Calculated properties

hexagonal InCu2Sb (P-6m2) was studied in PBE, where its formation enthalpy equals -0.02 eV atom⁻¹.